* anti-bixbyite Mg3P2(111), terminated by 3 Mg, with 3 Mg and 3 Mg beneath: DFT (r2SCAN) tensile surface stress averaged over directions -0.1 N/m
* orthorhombic BaSi2(100), Ba-terminated, with Si, Ba and 3 Si beneath: DFT (r2SCAN) tensile surface stress averaged over directions 0.6 N/m
* RhScSi2(100) in Pnma, no. 62, terminated by Si (out of ScSi), with Sc (out of ScSi), Rh, Si, Si, Rh and ScSi beneath: DFT (r2SCAN) tensile surface stress averaged over directions 1.1 N/m
* InAu3Ca3(001) in Pnma, no. 62, CaAu-terminated, with Au beneath: DFT (r2SCAN) tensile surface stress averaged over directions 0.5 N/m
* InPd5As(100) in P4/mmm, no. 123, terminated by a half layer of Pd2In, with Pd3As beneath: DFT (r2SCAN) tensile surface stress averaged over directions 1.1 N/m
* Mo2Gd2O7(100) in I41/a, no. 88, terminated by a half layer of O, with a half layer of GdMo, a half layer of O and GdMoO3 beneath: r²SCAN+U tensile surface stress averaged over directions 1.4 N/m
* rocksalt YSb(111) in Fm-3m, no. 225, terminated by a half layer of Sb, with Y beneath: r²SCAN+rVV10 tensile surface stress averaged over directions -0.2 N/m
* InCd2CuS4(101) in I-42m, no. 121, terminated by a half layer of Cu, with S beneath: DFT (r2SCAN) tensile surface stress averaged over directions -0.2 N/m
* IrNi(111) in C2/m, no. 12, IrNi-terminated, with IrNi beneath: DFT (r2SCAN) tensile surface stress averaged over directions 3.8 N/m
* Al4Au3AgY2(001) in P-4m2, no. 115, terminated by a half layer of AgAu, with Al beneath: DFT (r2SCAN) tensile surface stress averaged over directions 1.7 N/m
* MnP-type SnPd(101), Sn-terminated, with Pd2Sn beneath: DFT (r2SCAN) tensile surface stress averaged over directions 1.7 N/m
* ordered Mg0.2Zn0.8S(11-20) in P3m1, no. 156, MgZn4S5-terminated, with MgZn4S5 beneath: DFT (r2SCAN) tensile surface stress averaged over directions 0.2 N/m
* CuSrAs(10-11) in P63/mmc, no. 194, terminated by a half layer of Sr, with Cu beneath: DFT (r2SCAN) tensile surface stress averaged over directions 0.0 N/m
* ordered Sc2Te2.5Se0.5(20-1) in C2/m, no. 12, terminated by a half layer of Te, with 2 Sc beneath: r²SCAN+rVV10 tensile surface stress averaged over directions -0.1 N/m
* SnCa3S4(110) in P4/mmm, no. 123, SnCa3S4-terminated, with SnCa3S4 beneath: DFT (r2SCAN) tensile surface stress averaged over directions 0.9 N/m
* SnLa2S5(221) in Pbam, no. 55, LaS-terminated, with S beneath: DFT (r2SCAN) tensile surface stress averaged over directions 0.6 N/m
* LiRbO(001) in Pnma, no. 62, Rb-terminated, with O beneath: DFT (r2SCAN) tensile surface stress averaged over directions 0.0 N/m
* Heusler PbPd2Sc(110), PbPd2Sc-terminated, with PbPd2Sc beneath: DFT (r2SCAN) tensile surface stress averaged over directions 2.2 N/m
* LaAsO3(11-1) in P21/m, no. 11, O-terminated, with AsO beneath: DFT (r2SCAN) tensile surface stress averaged over directions 1.3 N/m
* NiCo2S4 in Fd-3m, (111) surface, ending in half a plane of Co over S: DFT (r2SCAN) tensile surface stress averaged over directions -2.4 N/m
* BiIn(100) in P4/nmm, no. 129, terminated by a half layer of BiIn, with BiIn beneath: r²SCAN+rVV10 tensile surface stress averaged over directions 0.5 N/m
* Mn3Ba2Sb2O2(101) in I4/mmm, no. 139, terminated by a half layer of MnO, with Sb beneath: DFT (r2SCAN) tensile surface stress averaged over directions 0.3 N/m
* LaCo5P3 in Cmcm, (130) surface, ending in P (out of Co2P) over half a plane of La, 2 Co, 2 Co (out of Co2P) and 2 P: DFT (r2SCAN) tensile surface stress averaged over directions 0.6 N/m
* IrNa2K2O4(10-2) in P21/c, no. 14, K-terminated, with Na beneath: DFT (r2SCAN) tensile surface stress averaged over directions 0.5 N/m
* InRh2La2(100) in P4/mbm, no. 127, terminated by a half layer of In, with Rh beneath: DFT (r2SCAN) tensile surface stress averaged over directions 1.0 N/m
* Zr4YN4(100) in I4/m, no. 87, terminated by a half layer of Y, with ZrN beneath: DFT (r2SCAN) tensile surface stress averaged over directions 2.7 N/m
* alpha-ThSi2-type LaGe2(001) in I41/amd, no. 141, Ge-terminated, with La beneath: DFT (r2SCAN) tensile surface stress averaged over directions -1.1 N/m
* RhCuCaO4(110) in Imma, no. 74, terminated by a half layer of Ca, with 2 O beneath: DFT (r2SCAN) tensile surface stress averaged over directions 0.7 N/m
* V3AsTe3(10-10) in P63/m, no. 176, Te-terminated, with V beneath: DFT (r2SCAN) tensile surface stress averaged over directions 0.3 N/m
* Fe3B4(112) in Immm, no. 71, B-terminated, with FeB beneath: DFT (r2SCAN) tensile surface stress averaged over directions 4.4 N/m
* TaAs2(10-1) in C2/m, no. 12, As-terminated, with As and Ta beneath: DFT (r2SCAN) tensile surface stress averaged over directions 2.2 N/m
* ScFe2 in Fd-3m, (100) surface, ending in half a plane of Fe over Sc: DFT (r2SCAN) tensile surface stress averaged over directions 1.1 N/m